Task: estimate the DD-PBE0 on HSE06 geometries result for a Sc substitutional on Si (Sc(Si)) in alpha-quartz SiO2 (charge +1, spin 1, about C1 symmetry, nucleus: O with 2 Si at 1.62 Å, 5.2 Å from the atom with the most spin) (remark: a lower, rearranged state exists).
Answer: a_iso(¹⁷O) -3.48 MHz, b(¹⁷O) in A∥ = a + 2b -7.57 MHz, eQV_zz/h at the ¹⁷O nucleus -5.13 MHz and local spin population from Voronoi analysis 0.077 electrons